DFT results

## amorphous SiO2 with 4.1 OH per nm², reaction [C4H7O2]* + MoCl5 → Cl* + [C4H7O2]MoCl4 at a full inhibitor layer of butanoic acid (bound by nPrCOOH + OH* → C4H7O2* + H2O; 3.4 per nm²), 1.45 nm² cell
rev-vdW-DF2//r2SCAN+rVV10 results
remark: not checked against measurements; one patch of a glass that a learned potential made; the slab has a lower form
reaction energy from the separated reactants to the adsorbed products: -0.88 eV